Simulation summary

With DD-PBE0 on HSE06 geometries, we obtain for the N–O complex (N$_{B}$–O$_{N}$) in h-boron nitride (at the measured lattice, charge 0, spin 1/2, about Cs symmetry, nucleus: B with 3 N at 1.43 to 1.44 Å, 2.43 Å from the atom with the most spin, mean of 2 alike) an isotropic ¹¹B hyperfine coupling a of 12.8 MHz, an axial ¹¹B hyperfine coupling b (A∥ = a + 2b) of 2.75 MHz, a quadrupole coupling eQVzz/h of ¹¹B of 3.65 MHz and a net spin on the atom (in its Voronoi cell) of 0.020 electrons. With PBEsol on HSE06 geometries, we obtain for the B–N complex (B$_{Al}$–N$_{i}$) in w-aluminum nitride (charge 0, spin 1/2, about Cs symmetry, nucleus: B with 4 N at 1.51 to 1.64 Å, part of the defect, 1.51 Å from the atom with the most spin) an isotropic ¹¹B hyperfine coupling a of -13.8 MHz, an axial ¹¹B hyperfine coupling b (A∥ = a + 2b) of 2.30 MHz, a quadrupole coupling eQVzz/h of ¹¹B of -0.50 MHz and a net spin on the atom (in its Voronoi cell) of 0.002 electrons.